Simulation summary

MACE-MPA-0 (machine-learned potential) run on InGa3Al2P6 in C2 finished: cell volume per atom = 21.8 Å³/atom
LDA run on BiSeCl in P21/m finished: cell volume per atom = 27.8 Å³/atom
MACE-MPA-0 (machine-learned potential) run on ScFeO3 in Pnma finished: cell volume per atom = 10.8 Å³/atom
PET-MAD-S 1.6 (machine-learned potential) run on La2AlSi in P21/m finished: cell volume per atom = 27.5 Å³/atom
MACE-MPA-0 (machine-learned potential) run on MgHgAs in P-1 finished: cell volume per atom = 26.9 Å³/atom
PET-OMat-S (machine-learned potential) run on TaWMo2 in Immm finished: cell volume per atom = 16.4 Å³/atom
HSE06 run on NaTiIrSn in F-43m finished: cell volume per atom = 16.6 Å³/atom
PBEsol run on CuIn2AsS2 in I-4m2 finished: cell volume per atom = 23.1 Å³/atom
r2SCAN run on Rb3OI in P63/mmc finished: cell volume per atom = 36.7 Å³/atom
r2SCAN run on ScPtNiGa in P-6m2 finished: cell volume per atom = 15.7 Å³/atom
MACE-MPA-0 (machine-learned potential) run on Ta2IrNiSi4 in Pm (remark: doubtful: it relaxed to a cell whose proportions differ from the given one's by over 8%) finished: cell volume per atom = 14.5 Å³/atom
r2SCAN run on LuSc3C3 in Cc finished: cell volume per atom = 13.9 Å³/atom
HISS run on HfNbCrN3 in C2/m (remark: not the ground state) finished: cell volume per atom = 10.7 Å³/atom
PBEsol run on WPt3Cu2 in P4/mmm finished: cell volume per atom = 13.8 Å³/atom
PBEsol run on Cd4ZrTiO8 in P2221 finished: cell volume per atom = 13.6 Å³/atom
MACE-MPA-0 (machine-learned potential) run on CaZn2GaAl in Imm2 finished: cell volume per atom = 19.4 Å³/atom
EAM (force field) run on NiCu3 in R-3m finished: cell volume per atom = 11.6 Å³/atom
HSE06 run on La2Co3RhPt6 in C2/m (remark: not the ground state; doubtful: the cell isn't fully relaxed) finished: cell volume per atom = 17.9 Å³/atom
PBEsol run on ZrTi2Co6P6 in Fmmm (remark: doubtful: it relaxed to a cell whose proportions differ from the given one's by over 8%) finished: cell volume per atom = 12.0 Å³/atom
r²SCAN+D3(BJ) run on Bi4S3Te3 in Cm finished: cell volume per atom = 30.2 Å³/atom
r2SCAN run on SrAl2Ge2O8 in P-3 finished: cell volume per atom = 14.6 Å³/atom
MACE-MPA-0 (machine-learned potential) run on V2Ru in P-3m1 finished: cell volume per atom = 13.5 Å³/atom
PET-OMat-S (machine-learned potential) run on Mn2Co3Si in Cmmm finished: cell volume per atom = 11.4 Å³/atom
r2SCAN run on Ti2Bi in I4/mmm finished: cell volume per atom = 20.5 Å³/atom